DFT (r2SCAN) run on E-phase Al18Cr2Mg3, (110) face, outermost layer half a plane of MgCr, subsurface 2 Al finished: surface formation energy = 1.2 J/m^2
hybrid DFT (HSE06) run on ordered Hf0.5Zr0.5O2 [Pc], oxygen divacancy, an ordered alloy (remark: shallow levels aren't counted) finished: highest thermodynamically stable charge state = 4 e, lowest stable q = -4 e
DFT (r2SCAN) run on RuIn3 [P42/mnm], (100) surface, ending in RuIn2 over RuIn2 finished: work function Φ = 4.2 eV
DFT (r2SCAN) run on barite-type lead(II) sulfate, (001) face, outermost layer 2 O, subsurface S, from the bulk band edges finished: ionisation energy = 7.5 eV
DFT (r2SCAN) run on β-silicon nitride, substitutional boron on the silicon site finished: (0/-) defect level above the top of the valence band = 0.34 eV
r2SCAN+rVV10 run on ordered Mg0.25Hg0.75Te [Pmn2_1], (010) face, outermost layer MgHgTe2, subsurface Hg2Te2 finished: mean of the two principal surface stresses (tension positive) = 0.2 N/m
r2SCAN with HSE06 band edges run on CdGa4P4S [R3m], N on S's site finished: (0/-) defect level above the top of the valence band = 0.06 eV, (0/-) defect level below the bottom of the conduction band = 2.30 eV
r2SCAN with HSE06 band edges run on MgCa3O4 [Cmmm], substitutional chlorine on the oxygen site, site 4h at 0.26 0 0.5, in the growth that favours it most (remark: further charges may be stable) finished: formation energy E_f of the defect with charge +1 for a Fermi level at the top of the valence band = -2.40 eV
DFT (r2SCAN) run on CdCu2SiSe4 [I-42m], (103) face, outermost layer Cu, subsurface Se and, on the other side, outermost layer Se, subsurface Si finished: γ_avg = 0.44 J/m^2, mean tensile surface stress averaged over in-plane directions = 0.3 N/m
hybrid DFT (HSE06) run on TiO2 [I41/amd], Fe migration by the interstitial mechanism, anatase, charge +3, unpaired electrons: 5 finished: 3D migration barrier = 0.80 eV
hybrid DFT (HSE06) run on half-Heusler ScNiBi [F-43m], (100) surface, ending in ScBi over Ni, from the bulk band edges finished: ionisation energy = 3.6 eV
r2SCAN+U run on CaV0.25Mn0.75O3 [Pnma], random alloy finished: V/N = 11 Å³ per atom
DFT (r2SCAN) run on ordered Ta0.5Nb2.5Sb [P-4m2], (100) face, outermost layer half a plane of Nb, subsurface TaNbSb and, on the other side, outermost layer half a plane of Nb, subsurface Nb2Sb finished: γ_avg = 2.19 J/m^2, mean tensile surface stress averaged over in-plane directions = 2.4 N/m
r2SCAN+rVV10 run on InBr3 [R-3] finished: enthalpy of formation = -1.0 eV per atom; vs measured: InBr3 (C2/m): formation enthalpy -97.2 kcal/mol (298 K)
PBE0 run on c-indium(III) oxide, complex formed by substitutional magnesium on the indium site and an indium vacancy finished: binding energy (positive means attraction) for Mg_In^{-} + V_In^{0} -> (Mg_In–V_In)^{-} = 0.39 eV, binding energy (positive means attraction) for Mg_In^{-} + V_In^{2-} -> (Mg_In–V_In)^{3-} = -0.23 eV
r2SCAN+rVV10 run on SnSbF5 [Pbcm] finished: electron affinity (EA) of a single layer = 1.85 eV, single-layer thickness (outermost atoms, center to center) = 4.56 Å, basal spacing of the crystal = 4.64 Å, closest interlayer contact distance = 2.89 Å
DFT (r2SCAN) run on ZnZr2 [I4/mmm], neutral zirconium vacancy, Zr-rich finished: defect formation energy (no ionic relaxation) = 2.70 eV
DFT (r2SCAN) run on Zr7Sr2O16 [R-3], (0001) face, outermost layer 3 O, subsurface 3 Zr finished: surface formation energy = 1.3 J/m^2
DFT (r2SCAN) run on NdNaO2 [I4_1/amd], (100) face, outermost layer NdNaO2, subsurface NdNaO2, from the bulk band edges (remark: 4f levels left out) finished: ionisation energy = 4.5 eV
hybrid DFT (HSE06) run on ordered ZnTe0.25Se0.75 [R3m], hydrogen at an interstitial site finished: (+/-) defect level above the top of the valence band = 0.90 eV, (+/-) defect level below the bottom of the conduction band = 0.62 eV
hybrid DFT (HSE06) run on Ti7Zr5O24 [Pc], titanium-on-zirconium antisite, site 2a at 0 0.08 0 finished: (2+/0) defect level above the top of the valence band = 0.89 eV, (2+/0) defect level below the bottom of the conduction band = 3.95 eV
hybrid DFT (HSE06) run on TiAl2Ca3O8 [P2_1], (100) face, outermost layer half a plane of O, subsurface 2 O, from the bulk band edges finished: electron affinity χ = 2.4 eV
DFT (r2SCAN) run on SnSrS3 [Pnma], (101) face, outermost layer S, subsurface Sr finished: perpendicular relaxation of the outermost sulfur atoms away from the slab's central plane = 0.00 Å
hybrid DFT (HSE06) run on diamond cubic Si [Fd-3m], interstitial F next to interstitial F finished: (2+/0) defect level above the top of the valence band = 0.02 eV, (2+/0) defect level below the bottom of the conduction band = 1.12 eV